formula & space group & system & method & remark & atomic spin population (Voronoi partitioning) [electrons] \\
\hline
monoclinic HfO$_{2}$ & P2$_{1}$/c & pair made of a Sn substitutional on Hf and a N substitutional on O, charge 0, spin 1/2, on the O site with 3 Hf at a mean 2.08 Å, about C1 symmetry, nucleus: Sn with 5 O at 2.03 to 2.15 Å and 1 N at 2.06 Å, part of the defect, 2.06 Å from the atom with the most spin & DD-PBE0 on HSE06 geometries & this charge is never the stable one & -0.003 \\